Q: What does optB86b-vdW give for trigonal ordered Hf0.5Ti0.5Te2 [P-3m1, #164]?
A: The density of states within about 0.4 eV of the Fermi level is 0.399 states/eV per atom.

Q: What does DFT-LDA give for orthorhombic nickel monoboride (NiB) [Cmcm, #63]?
A: The density of states within about 0.4 eV of the Fermi level is 0.309 states/eV per atom.

Q: What does DFT (PBE) give for molybdenum replacing tantalum in trigonal TaNbC [P3m1, #156] (sublattice concentration 1/9)?
A: The density of states within about 0.4 eV of the Fermi level is 0.383 states/eV per atom.

Q: What does DFT (PBE) give for trigonal HfTaNbC3 [P3m1, #156]?
A: The density of states within about 0.4 eV of the Fermi level is 0.292 states/eV per atom.